Computed values

W4Mo in I4/m, Pb replacing Mo (Pb_Mo), 1 in 5 | r²SCAN | cell parameter a 7.116 angstrom | unit-cell parameter c 3.182 angstrom | doped-site bond distance d_avg, averaged over the 8 nearest neighbours 2.834 angstrom | ΔV_atom/V_atom 1.598 %
RuRh2Pd in P4/mmm | r²SCAN | cell parameter a 2.696 angstrom | unit-cell parameter c 7.679 angstrom | D_calc 12.29 g cm⁻³ | mean NN distance 2.654 angstrom | closest atom–atom distance 2.640 angstrom
CuAlCl4 in I-4, Zn replacing Cu (Zn_Cu), 20% Zn | HSE | cell parameter a 5.896 angstrom | unit-cell parameter c 10.14 angstrom | doped-site bond distance d_avg, averaged over the 4 nearest neighbours 2.704 angstrom | ΔV_atom/V_atom 5.396 %
IrCo2Al3 in P4/mmm, Mn replacing Ir (Mn_Ir), 1 in 4 | GGA-PBEsol | cell parameter a 2.874 angstrom | unit-cell parameter c 8.652 angstrom | doped-site bond distance d_avg, averaged over the 14 nearest neighbours 2.690 angstrom | ΔV_atom/V_atom -0.765 %
SnGeSi10 in Pmm2, Bi substituting for Sn, 1 in 4 | r²SCAN | cell parameter a 3.925 angstrom | lattice parameter b 3.933 angstrom | unit-cell parameter c 16.69 angstrom | doped-site bond distance d_avg, averaged over the 4 nearest neighbours 2.654 angstrom | ΔV_atom/V_atom 0.274 %
WRhNi6 in I4/mmm | GGA-PBEsol | cell parameter a 3.644 angstrom | unit-cell parameter c 13.76 angstrom | D_calc 11.61 g cm⁻³ | mean NN distance 2.472 angstrom | closest atom–atom distance 2.445 angstrom
NbS2 in P-6m2, P replacing S (P_S) (site 3 of 4), 1 in 24 | r2SCAN+D3(BJ) | cell parameter a 3.341 angstrom | unit-cell parameter c 23.64 angstrom | doped-site bond distance d_avg, averaged over the 3 nearest neighbours 2.462 angstrom | ΔV_atom/V_atom -1.277 %
Zr2VNi3 in R-3m | r²SCAN | cell parameter a 5.037 angstrom | unit-cell parameter c 11.87 angstrom
Ba4SrTe5 in Fmmm | r²SCAN | cell parameter a 7.002 angstrom | lattice parameter b 7.007 angstrom | unit-cell parameter c 34.95 angstrom
CrFe2Al in F-43m | r²SCAN | cell parameter a 5.870 angstrom | D_calc 6.261 g cm⁻³ | mean NN distance 2.542 angstrom | mean bond length at the Al site for 8-fold coordination 2.542 angstrom
Ti5NbC2N4 in P3m1 | r²SCAN | cell parameter a 3.030 angstrom | unit-cell parameter c 14.95 angstrom
Yb2SnGe2 in P4/mbm, Al replacing Ge (Al_Ge), 1 in 12 | r²SCAN | cell parameter a 7.338 angstrom | unit-cell parameter c 4.301 angstrom | average distance from the impurity site to its closest neighbour 2.488 angstrom | ΔV_atom/V_atom 0.110 %
HgZnSeTe in P1, Ag substituting for Zn (next to 2 Se and 2 Te), 1 in 8 | r²SCAN | cell parameter a 4.331 angstrom | lattice parameter b 7.516 angstrom | unit-cell parameter c 7.540 angstrom | doped-site bond distance d_avg, averaged over the 4 nearest neighbours 2.671 angstrom | ΔV_atom/V_atom 0.598 %
H2InAsO5 in P-1, Si replacing As (Si_As), 1 in 4 | HSE | cell parameter a 5.577 angstrom | lattice parameter b 5.665 angstrom | unit-cell parameter c 6.816 angstrom | doped-site bond distance d_avg, averaged over the 4 nearest neighbours 1.636 angstrom | ΔV_atom/V_atom -0.767 %
Pb2SSe in Pm, P substituting for S (site 1 of 3), 1 in 12 | r²SCAN | cell parameter a 6.074 angstrom | lattice parameter b 6.075 angstrom | unit-cell parameter c 9.576 angstrom | doped-site bond distance d_avg, averaged over the 6 nearest neighbours 2.920 angstrom | ΔV_atom/V_atom -0.754 %
RaCd2As2 in P-3m1, Si replacing As (Si_As), 8.33% Si | r²SCAN | cell parameter a 4.572 angstrom | unit-cell parameter c 7.958 angstrom | doped-site bond distance d_avg, averaged over the 4 nearest neighbours 2.687 angstrom | ΔV_atom/V_atom -0.106 %
B1 CdSe, Ru replacing Cd (Ru_Cd), 3.7% Ru | r²SCAN | cell parameter a 5.670 angstrom | doped-site bond distance d_avg, averaged over the 6 nearest neighbours 2.576 angstrom | ΔV_atom/V_atom -0.835 %
Hf2MoC2N in Imm2 | r²SCAN | cell parameter a 3.210 angstrom | lattice parameter b 4.460 angstrom | unit-cell parameter c 9.688 angstrom | D_calc 11.76 g cm⁻³ | mean NN distance 2.214 angstrom | mean bond length at the Hf site for 6-fold coordination 2.256 angstrom
Ca5Pd4Ag in P4/mmm | r²SCAN | cell parameter a 3.541 angstrom | unit-cell parameter c 17.71 angstrom | D_calc 5.488 g cm⁻³ | mean NN distance 3.049 angstrom | closest atom–atom distance 3.030 angstrom
ScHfSn in P4/nmm | r²SCAN | cell parameter a 4.232 angstrom | unit-cell parameter c 7.814 angstrom | D_calc 8.119 g cm⁻³ | mean NN distance 3.008 angstrom | closest atom–atom distance 2.993 angstrom
Ca3Au8Si3 in P-1, Pd replacing Au (Pd_Au) (site 4 of 4), 1 in 16 | GGA-PBEsol | cell parameter a 4.479 angstrom | lattice parameter b 8.234 angstrom | unit-cell parameter c 8.434 angstrom | doped-site bond distance d_avg, averaged over the 11 nearest neighbours 2.860 angstrom | ΔV_atom/V_atom -0.706 %
MgVO3 in Cmcm, Mn replacing Mg (Mn_Mg), 1 in 6 | HSE | cell parameter a 5.273 angstrom | lattice parameter b 10.14 angstrom | unit-cell parameter c 5.224 angstrom | doped-site bond distance d_avg, averaged over the 5 nearest neighbours 2.093 angstrom | ΔV_atom/V_atom 1.071 %
Pb6S5Te in P-3m1, Sb substituting for S (site 2 of 3), 1 in 15 | r²SCAN | cell parameter a 4.304 angstrom | unit-cell parameter c 21.09 angstrom | doped-site bond distance d_avg, averaged over the 6 nearest neighbours 3.101 angstrom | ΔV_atom/V_atom 0.984 %
Pb4STe2Se in C2/m | HSE | cell parameter a 7.699 angstrom | lattice parameter b 4.446 angstrom | unit-cell parameter c 14.75 angstrom | D_calc 7.983 g cm⁻³ | mean NN distance 3.103 angstrom | mean bond length at the Se site for 6-fold coordination 3.096 angstrom
Pt2Au in I4/mmm | GGA-PBEsol | cell parameter a 2.801 angstrom | unit-cell parameter c 11.97 angstrom | D_calc 20.75 g cm⁻³ | mean NN distance 2.769 angstrom | closest atom–atom distance 2.753 angstrom
IrRh3 in Pm-3m, Co replacing Rh (Co_Rh), 1 in 24 | r²SCAN | cell parameter a 3.805 angstrom | doped-site bond distance d_avg, averaged over the 12 nearest neighbours 2.676 angstrom | ΔV_atom/V_atom -0.472 %
η-Mn3N2 | r²SCAN (remark: not the ground state) | cell parameter a 2.930 angstrom | unit-cell parameter c 12.06 angstrom | D_calc 6.184 g cm⁻³ | mean NN distance 1.994 angstrom | closest atom–atom distance 1.942 angstrom [experiment: a = 2.974, c = 12.126 Å (tetragonal)]
V3Pd4 in P6/mmm | r²SCAN | cell parameter a 4.801 angstrom | unit-cell parameter c 4.935 angstrom
Zn2SiO4 phase II, Re replacing Si (Re_Si), 1 in 4 | r²SCAN | cell parameter a 7.053 angstrom | unit-cell parameter c 6.629 angstrom | doped-site bond distance d_avg, averaged over the 4 nearest neighbours 1.909 angstrom | ΔV_atom/V_atom 4.098 %
Li3Tl in Fm-3m | r²SCAN | cell parameter a 6.640 angstrom [experiment: a = 6.671 Å (Fe3Al type (D0_3))]
TiV8Mo3 in P3m1 | r²SCAN | cell parameter a 4.973 angstrom | unit-cell parameter c 7.983 angstrom
Ca2RhPd3Ge4 in P-4m2, Li substituting for Pd (5-fold site), 8.33% Li | r²SCAN | cell parameter a 4.143 angstrom | unit-cell parameter c 10.70 angstrom | doped-site bond distance d_avg, averaged over the 5 nearest neighbours 2.516 angstrom | ΔV_atom/V_atom -0.048 %